{"compound": "bare NiAl(110)", "system": "surface Al atom (bonded to 6 Ni and 4 Al, and to S of the adsorbate; level with the adsorbate-free surface's top heavy atom; one of 2 alike) beside reacted COS (split into CO (on Ni) and S (on Al and Ni)), coverage 1.08 per nm²", "method": "PBEsol ΔSCF on r²SCAN+rVV10 geometries", "remark": "its lab check passed, but had no case like this; its calibration, in a metal, may not carry over; other products may be lower", "Fermi-referenced Al 2p3/2 XPS binding energy calibrated to a single measured peak [eV]": 72.82}
{"compound": "the gas-phase dissociation FeCpCl(CO) → FeCp(CO) + Cl", "method": "PBE0-D3(BJ)//ωB97X-D3(BJ)", "remark": "not checked against measurements; a ground state's spin is unsure", "D_0 [eV]": 3.26}
{"compound": "gaseous Zr(MeCp)⁺", "system": "triplet, cation of: (methylcyclopentadienyl)zirconium", "method": "ωB97M-V//ωB97X-D3(BJ)", "remark": "the singlet is spin-contaminated, so the true gap is probably about twice this", "singlet energy relative to the triplet (without ZPE) [eV]": 0.13}
{"compound": "gaseous Ir(OMe)3⁺", "system": "cation of: trimethoxoiridium", "method": "ωB97M-V//ωB97X-D3(BJ)", "2S+1 (ground state)": 2}
{"compound": "(0001) surface of β-Si3N4 with 6.0 OH and 6.0 NH groups per square nanometre", "system": "bis(cyclopentadienyl)dimethylhafnium adsorbed, surface cell area 1.50 nm²", "method": "transition-state theory on rev-vdW-DF2//r²SCAN+rVV10", "remark": "not checked against measurements; the slab has a lower form", "log10 k_des (k_des in s⁻¹) for desorption of the intact molecule at 150 °C": 12.1}
{"compound": "L12 scandium trialuminide", "system": "S dopant on a Sc site (S_Sc)", "method": "RPBE", "remark": "not checked against measurements", "P_min, lowest principal value of the elastic dipole tensor P_ij (P > 0 for expansion) [eV]": -0.5, "P_2, elastic dipole tensor eigenvalue with P_1 ≤ P_2 ≤ P_3 (positive for expansion) [eV]": 5.7, "largest eigenvalue of the defect force-dipole tensor (positive when the defect expands the lattice) [eV]": 5.7}
{"compound": "an isolated pair of neutral Fe and Zr atoms", "system": "lowest electronic state found", "method": "scalar-relativistic r²SCAN", "HOMO energy at 0.6 Å [eV]": -3.17, "HOMO energy at 0.7 Å [eV]": -3.65, "HOMO energy at 0.8 Å [eV]": -3.80, "HOMO energy at 0.9 Å [eV]": -3.77, "HOMO energy at 1 Å [eV]": -3.72, "HOMO energy at 1.1 Å [eV]": -3.67}
{"compound": "Bi on Ga's site in free-standing monolayer GaSe", "method": "rev-vdW-DF2", "remark": "not checked against measurements", "formation energy of the neutral defect relative to solid Bi and solid Ga [eV]": 1.92}
{"compound": "bare NiSi(010), in the setting Pnma, whose b is the shortest axis", "system": "C atom (in CH3; bonded to 3 H, and to Si of the surface; 1.9 Å above the adsorbate-free surface's top heavy atom) of reacted GaMe3 (split into CH3Ga (on Ni and Si) and 2 × CH3 (on Si)), coverage 0.89 per nm²", "method": "r²SCAN ΔSCF on r²SCAN+rVV10 geometries", "remark": "not checked against measurements; the thin slab distorts; the surface is metastable, as it has a lower form; other products may be lower", "ΔE_B(C 1s) relative to gas-phase TMGa (C bound to 3 H and Ga), with Φ of the adsorbate-free surface added to the adsorbate's E_B [eV]": -1.37, "initial-state part of the C 1s shift (relative to C bonded to 3 H and Ga in gaseous GaMe3, after adding the adsorbate-free surface's work function) [eV]": 1.01, "final-state (screening) part of the C 1s shift (relative to C bonded to 3 H and Ga in gaseous GaMe3, after adding the adsorbate-free surface's work function) [eV]": -2.38}
{"compound": "hydroxylated α-quartz SiO2(0001) (9.7 geminal silanols/nm²)", "system": "ordered monolayer of the silanetriol C12H25F3O3Si (O-H* + R-Si(OH)3 → O-Si(OH)2R* + H2O, R = 12,12,12-trifluorododecyl)", "method": "optB88-vdW on rev-vdW-DF2 geometries", "remark": "not checked against measurements; the silanes aren't cross-linked; a small difference, which magnifies errors; at one density or more, includes a rearrangement of the surface", "grafting energy per additional molecule between grafting densities of 3.25 and 4.87 nm⁻² (negative = favourable) [eV]": -1.9}
{"compound": "Ru(10-11) surface reaction Cp → cyclo[CCHCHCHCH] + H (all species adsorbed)", "method": "harmonic transition-state theory on rev-vdW-DF2", "remark": "this method missed its lab check on barriers", "base-10 logarithm of the forward reaction rate constant in s⁻¹ at 200 °C": 7.5, "base-10 logarithm of the forward reaction rate constant in s⁻¹ at 300 °C": 8.5, "base-10 logarithm of the forward reaction rate constant in s⁻¹ at 400 °C": 9.2, "300 °C reverse rate constant per site at unit coverages, log10(k/s⁻¹)": 7.7}
{"compound": "clean α-Al2O3(0001) slab", "system": "O atom (bonded to C; one of 3 alike) of intact adsorbed W(CO)6, adsorbed at a surface density of 0.73 × 10¹⁴ per cm²", "method": "r²SCAN on r²SCAN+rVV10 geometries", "remark": "less sure, as electrons probably drifted into a level that the hole pulls down", "net Bader charge of the core-ionized oxygen atom, core-hole charge included [e]": -0.66, "number of electrons gained by the adsorbate on core-hole formation from Bader analysis, which overestimates the charge transfer": 0.24}
{"compound": "a free-standing (112) film of 8 cation layers cut from tetragonal (P42/nmc) HfO2", "system": "indexed on a 3.6 × 3.6 × 5.2 Å cell, with 1 × (O replaced by NH) on each face per 36 Å² cell", "method": "HSE06 on r²SCAN+rVV10 geometries", "remark": "not checked against measurements", "E_rel of the parent crystal (reference: bulk monoclinic P21/c) [meV per cation]": 154.7}
{"compound": "In-Ga-Zn oxide (amorphous, 1:1:2 metal atomic ratio)", "system": "O atom (bonded to 2 In and 2 Zn; 3.44 Å from the defect) at interstitial H (charge +1; as a hydroxyl; nearest metals Zn at 2.4 Å, Zn at 2.6 Å, Zn at 2.9 Å, In at 2.9 Å and In at 3.4 Å)", "method": "LAK on r²SCAN geometries", "remark": "such values missed their lab check; a learned potential made the glass", "oxygen-17 quadrupolar coupling C_Q [MHz]": 1.85}
{"compound": "gaseous InEt2", "system": "name: diethylindium", "method": "PBE0-D3(BJ)//ωB97X-D3(BJ)", "remark": "not checked against measurements", "first vertical ionization energy [eV]": 6.57, "ionization energy (adiabatic) [eV]": 5.65, "vertical electron affinity [eV]": 0.76, "adiabatic electron affinity [eV]": 1.18, "anion VDE [eV]": 1.38}
{"compound": "Al(111) without adsorbates", "system": "recoil ejection of Al from the surface, kick along the outward normal to the Al atom, which has 9 Al-Al bonds to the surface and is outermost, 0.83 nm² cell at 0 K", "method": "RPBE on r²SCAN geometries", "remark": "the same calculation in r2SCAN missed its lab check on differences between elements' cohesive energies", "ΔE for removal of neutral Al to infinity (all atoms frozen) [eV]": 3.64}
{"compound": "a single Cu adatom at a B step (with a triangular microfacet), with Ru in every second site of its edge, of Cu(111)", "method": "transition-state theory on RPBE with PBEsol's prefactor", "remark": "the same calculation in r2SCAN+rVV10 missed its lab check on barriers; the added element's arrangement is assumed; the prefactor is assumed, and may be tenfold off", "exchange rate per path for step descent at 25 °C [s⁻¹]": 4.5e+10}
{"compound": "[Hf(C6H5O7)(OH)3]2− in water", "system": "distorted octahedral, singlet, ligand bound by 1 alcohol OH and 2 carboxyl O, protonated at coordinated alcohol O; ligand, in any protonation state: citrate", "method": "B3LYP-D4/C-PCM with no outer waters", "distance from the most positive H to its bonded O atom [Å]": 0.966, "vibrational ZPE [kJ mol⁻¹]": 402.3, "number of atoms directly bonded to the hafnium atom": 6}
{"compound": "indium(III) phosphide", "system": "Al-vacancy pair (Al_In–V_In), ground-state configuration along the migration path", "method": "r2SCAN meta-GGA", "remark": "this method missed its lab check", "P_min (q = -3, E_F at VBM), lowest principal value of the elastic dipole tensor P_ij (P > 0 for expansion) [eV]": -13.9, "intermediate principal value of the force dipole tensor (elastic dipole, positive for dilation of the crystal) in the -3 charge state, E_F at the valence band top [eV]": -13.4, "largest principal value of the elastic dipole tensor in charge state -3 with the Fermi level at the VBM (positive for lattice expansion) [eV]": -12.3}
{"compound": "the aqueous oxidation of the Si-H bond of Si-H on the dimer of a nine-atom cage cut from Si(100) and capped with H (a cluster model of silicon) by H2O2", "system": "3 further explicit waters, etchant at 1 mol/L, an alternative to the lowest path found, one-step oxidation", "method": "ωB97M-V/SMD//B3LYP-D4", "remark": "this method missed its lab check; probably too high, as this functional overestimates saddles with a long O-O bond", "Gibbs free energy barrier at 25 °C (largest rise from the reactants or any preceding minimum) [kJ mol⁻¹]": 175.4}
{"compound": "bare TiN(100) slab", "system": "reaction Ru(EtCp)2 → C14H17Ru* + H* (by C-H scission, on the surface's metal atoms; Ru(EtCp)2 = bis(ethylcyclopentadienyl)ruthenium) at a full inhibitor layer of butylamine (bound by BuNH2 → C4H10N* + ½ H2; 5.6 per nm²), supercell area 1.78 nm², p_gas = 10 Pa", "method": "transition-state theory on r²SCAN+rVV10", "remark": "not checked against measurements; a higher saddle may lie on the way; assumes that the H is carried off; from a constrained structure, not a true saddle; its electronic state is in doubt; other bonds change too; with estimated vibrations", "log10 of net reaction events per site per second at 150 °C, disregarding competing reactions": -27.3, "log10 of net reaction events per site per second at 250 °C, disregarding competing reactions": -22.3, "log10 of net reaction events per site per second at 350 °C, disregarding competing reactions": -18.8}
{"compound": "Cl at the Σ9 symmetric tilt boundary with GB plane (221) and tilt axis [1-10] in bcc Mo", "system": "Mo-site substitution at the site of greatest compression, GB area per solute 0.89 nm²", "method": "r2SCAN meta-GGA", "remark": "this method missed its lab check", "dopant or impurity segregation energy, bulk Mo substitutional site as zero (negative if trapped) [eV]": -2.37}
{"compound": "AlN(0001), with NH2 on three in four of the top Al atoms and NH3 on the rest", "system": "reaction Ru(tmm)(CO)3 → Ru(tmm)(CO)2* + CO (Ru(tmm)(CO)3 = tricarbonyl(trimethylenemethane)ruthenium), 1.00 nm² cell, gas at 10 Pa", "method": "transition-state theory on rev-vdW-DF2//r²SCAN+rVV10", "remark": "this method missed its lab check on sticking probabilities; the polar slab has an unscreened field; the saddle may be that of another motion", "activation energy of the reaction from the adsorbed state, from the local Arrhenius slope at 250 °C [eV]": 1.74, "log10[k(250 °C)/s⁻¹] for the adsorbed precursor state reacting": -3.5, "log10 of the reverse rate constant in s⁻¹ at 250 °C": 5.8, "base-10 logarithm of the reactive sticking coefficient, 250 °C": -17.3}
{"compound": "elementary step TaBr4* + * → TaBr3* + Br* on Al3Ta(110) with Al termination", "method": "rev-vdW-DF2", "TS Ta···Br distance (bond cleavage) [Å]": 3.42, "absolute value of the transition-state imaginary frequency, frozen slab [cm⁻¹]": 60, "transition-state net Bader charge of the adsorbate [e]": -1.91, "ΔZPE‡ (forward) [eV]": -0.01}
{"compound": "reaction Rh(C2H4)2(acac)(g) + 19/4 O2(g) → Rh(s) + 2 C2H4(g) + 3 CO2(g) + 2 CO(g) + 7/2 H2O(g)", "system": "acac: acetylacetonate", "method": "ωB97M-V with measured sublimation enthalpies", "remark": "this method missed its lab check", "ΔH_r at 298 K [eV]": -19.36}
{"compound": "Cl substituting for Mo at the (114)[1-10] symmetric tilt grain boundary in C11b MoSi2", "system": "one solute atom per 0.81 nm²", "method": "r2SCAN meta-GGA", "remark": "not checked against measurements; the solute relaxes over 1 Å off that site", "solute binding energy at the most stable site relative to a substitutional site in bulk MoSi2, negative if bound [eV]": -2.34}
{"compound": "second activated complex formed when an aqueous OH⁻ ion cleaves the indium–phosphorus bond of the InP model compound InCl2(H2O)-PH2", "system": "3 further explicit waters, etchant at 1 mol/L, hydrolysis; at this point: In-P breaks", "method": "B3LYP-D4/C-PCM", "In–P distance to the leaving group [Å]": 3.334, "imaginary frequency magnitude [cm⁻¹]": 46}
{"compound": "Si(100)-(2×1) surface with all dimers doubly occupied by Br (one per dimer atom)", "system": "one impact of a neutral 50 eV Ar atom, incident at 75° from the normal, on a line that passes 1.68 Å from Br 2.1 Å above the top and 0.29 Å from Br 2.1 Å above the top, slab at 0 K, depths below the host's highest atom, negative above it", "method": "r²SCAN molecular dynamics", "remark": "one trajectory, not a mean", "lattice kinetic energy of the slab at time 124.9 fs [eV]": 1.45, "lattice kinetic energy of the slab at time 167.4 fs [eV]": 1.02}
{"compound": "gas-phase dissociative electron attachment e⁻ + GeMeI → GeI⁻ + CH3", "method": "r²SCAN-D4//ωB97X-D3(BJ)", "remark": "not checked against measurements", "0 K thermochemical threshold energy [eV]": 0.83}
{"compound": "the gas-phase dissociation SiF3(NCO)⁻ → SiF2(NCO)⁻ + F", "method": "ωB97M-V//ωB97X-D3(BJ)", "remark": "not checked against measurements", "dissociation energy (T = 0 K) [eV]": 4.58}
{"compound": "D019 ZrNi3", "space_group": "P63/mmc, no. 194", "system": "DFT-r2SCAN optimised crystal structure", "method": "r2SCAN meta-GGA", "a-axis ρ₀λ figure of merit in the constant-mean-free-path approximation [×10⁻¹⁶ Ω m²]": 50.0, "ρ₀λ product along c (constant mean free path approximation) [×10⁻¹⁶ Ω m²]": 17.4, "resistivity times electron mean free path (same λ for all states, from the directional mean of the conductivity) [×10⁻¹⁶ Ω m²]": 30.8}
{"compound": "gaseous SiH3(OH)", "system": "name: silanol", "method": "ωB97X-D3(BJ)", "Hirshfeld charge on Si [e]": 0.38, "stockholder (Hirshfeld) charge on each H atom attached solely to the central Si [e]": -0.07, "Hirshfeld charge of the hydroxo ligand [e]": -0.14}